PBEsol ΔSCF on r2SCAN+rVV10 geometries run on amorphous Al2O3 with 7.2 OH per nm², N atom (in C10H31N5Ta; bonded to 2 C and Ta; one of 4 alike) of reacted Ta(NMe2)5 (turned into C10H31N5Ta (with H from the slab, on O)), coverage 0.45 per nm² (remark: not checked against measurements; one small patch, and a learned potential made the glass; the surface is metastable, as it has a lower form; other products may be lower) finished: core-level N 1s binding-energy shift (relative to N bonded to 2 C and Ta in gaseous Ta(NMe2)5, the mean over its unlike such atoms) = -0.01 eV
RPBE ΔSCF on r2SCAN+rVV10 geometries run on Mo(110) surface with a 1/2 ML (2×1) oxygen overlayer in threefold sites, N atom (bonded to 2 C, and to 2 Mo of the surface) of intact adsorbed imidazole, adsorbed at an areal density of 0.89/nm² (remark: not checked against measurements; at best metastable, as a reacted form is lower) finished: core-level N 1s binding-energy shift (relative to N bonded to 2 C in gaseous imidazole, after adding the adsorbate-free surface's work function) = 0.34 eV
PBEsol ΔSCF on r2SCAN geometries run on wurtzite gallium nitride [P63mc], Ga-site Na (Na(Ga)), charge -2, atom: N with 3 Ga at 1.86 to 1.87 Å and 1 Na at 2.20 Å, 2.2 Å from the defect (remark: such values missed their lab check) finished: N 1s core-level shift relative to the perfect crystal = -1.87 eV
HSE06 ΔSCF on r2SCAN+rVV10 geometries run on bare Ge(100) p(2×2) surface with tilted dimers, N atom (in C6H18HfN3; bonded to 2 C and Hf, and to Ge of the surface) of the adsorbed product of the step Hf(NMe2)4 → Hf(NMe2)3* + NMe2*, adsorbed at an areal density of 0.78/nm² (remark: not checked against measurements; the product may have lower forms) finished: ΔE_B(N 1s) vs. N bonded to 2 C and 1 Hf in Hf(NMe2)4(g) = 0.93 eV
r2SCAN ΔSCF run on wurtzite aluminum nitride [P63mc], Al-site Na (Na(Al)), charge -2, atom: N with 3 Al at 1.80 to 1.81 Å and 1 Na at 2.17 Å, 2.2 Å from the defect (remark: such values missed their lab check) finished: N 1s core-level shift relative to the perfect crystal = -2.27 eV, N 1s initial-state CLS vs. defect-free bulk = -2.27 eV, ΔE_B(N 1s) due to final-state effects (vs. the pristine host) = 0.00 eV
r2SCAN ΔSCF on r2SCAN+rVV10 geometries run on OH- and NH-covered beta-phase Si3N4(0001) (6.0 and 6.0 per nm², respectively), N atom (in C8H25HfN4; bonded to 2 C and Hf; one of 3 alike) of reacted Hf(NMe2)4 (turned into C8H25HfN4 (with H from the slab, on O)), adsorbed at an areal density of 0.67/nm² (remark: not checked against measurements; the surface is metastable, as it has a lower form; other products may be lower) finished: ΔE_B(N 1s) vs. N bonded to 2 C and 1 Hf in Hf(NMe2)4(g) = -0.11 eV, initial-state component of the N 1s XPS chemical shift with respect to N bonded to 2 C and Hf in gaseous tetrakis(dimethylamido)hafnium = 0.74 eV, final-state relaxation part of the N 1s chemical shift relative to N bonded to 2 C and one Hf in an isolated Hf(NMe2)4 molecule = -0.85 eV
HSE06 ΔSCF on r2SCAN+rVV10 geometries run on HfO2 (amorphous, 6.7 surface OH per nm²), N atom (bonded to 2 C and Si, and to Hf of the surface) of intact adsorbed SiMe3(NMe2), adsorbed at an areal density of 0.84/nm² (remark: not checked against measurements; one small patch, and a learned potential made the glass) finished: N 1s CLS (reference: N bonded to 2 C and 1 Si in gaseous TMSDMA) = -0.23 eV
PBEsol ΔSCF on r2SCAN+rVV10 geometries run on clean Cu(111) surface, N atom (bonded to 2 C and Si, and to Cu of the surface) of intact adsorbed SiMe3(NMe2), adsorbed at an areal density of 1.14/nm² (remark: not checked against measurements; the hole is probably overscreened in this small cell) finished: N 1s BE shift from N attached to 2 C and one Si in TMSDMA vapor, after addition of the adsorbate-free substrate's work function = 0.10 eV
PBEsol ΔSCF on r2SCAN+rVV10 geometries run on Ru(0001)-(2×2) with 0.25 ML of O in hcp sites, N atom (bonded to 2 H and N; donating an H bond to O) of intact adsorbed N2H4, adsorbed at an areal density of 0.99/nm² (remark: not checked against measurements) finished: binding-energy shift ΔE_B of the N 1s level from that of N bound to 2 H and one N in gaseous N2H4 after addition of the adsorbate-free surface's work function φ = -1.37 eV
r2SCAN ΔSCF on r2SCAN+rVV10 geometries run on bare amorphous InGaZnO4, N atom (in C6H18N3Si; bonded to 2 C and Si, and to Zn of the surface) of reacted SiH(NMe2)3 (split into C6H18N3Si (on O and Zn) and H (on Ga)), coverage 0.86 per nm² (remark: not checked against measurements; one small patch, and a learned potential made the glass; other products may be lower) finished: N 1s core-level shift relative to N bonded to 2 C and Si in gas-phase SiH(NMe2)3 = 1.51 eV, initial-state contribution to the N 1s core-level shift relative to N bonded to 2 C and Si in gas-phase SiH(NMe2)3 = 2.91 eV, final-state (screening) part of the N 1s shift (relative to N bonded to 2 C and Si in gaseous SiH(NMe2)3) = -1.40 eV
PBEsol ΔSCF on r2SCAN+rVV10 geometries run on OH-terminated α-cristobalite SiO2(101) bearing 4.9 single Si–OH groups per square nanometer, N atom (in a molecule with no bond to the surface; bonded to H, N and C; donating an H bond to O) of intact adsorbed benzotriazole, adsorbed at an areal density of 0.61/nm² (remark: not checked against measurements) finished: core-level N 1s binding-energy shift (relative to N bonded to H, C and N in gaseous benzotriazole) = -0.22 eV
r2SCAN ΔSCF run on Si2N2O [Cmc21], Ti on Si's site, charge 0, atom: N with 2 Si at 1.71 Å and 1 Ti at 1.87 Å, 1.9 Å from the defect (remark: such values missed their lab check) finished: N 1s core-level shift relative to the perfect crystal = -0.58 eV, N 1s initial-state CLS vs. defect-free bulk = -0.17 eV, ΔE_B(N 1s) due to final-state effects (vs. the pristine host) = -0.41 eV